{"formula": "Ti2W3", "sg": "R-3m", "xc": "MACE-MPA-0 (machine-learned potential)", "ΔHf [eV per atom]": -0.06}